Simulation summary

DD-PBE0 on HSE06 geometries run on alpha-quartz silicon dioxide [P3_221], Al_Si-Cu_i associate, charge -1, spin 1/2, about C2 symmetry, nucleus: O with 2 Si at 1.61 to 1.62 Å, 3.36 Å from the atom with the most spin, mean of 2 alike (remark: this charge is never the stable one) finished: isotropic hyperfine parameter a for ¹⁷O = -5.30 MHz, anisotropic ¹⁷O hyperfine coupling constant b (A∥ = a + 2b) = -0.69 MHz, ¹⁷O NQCC = -5.62 MHz, spin-up minus spin-down electron count in the atom's Voronoi cell = 0.009 electrons